TaNbCo₂ [P2₁/m] by r²SCAN => formation energy -0.10 eV/atom
Fe₂Pt₆Au [C2/m] by r²SCAN => formation energy -0.19 eV/atom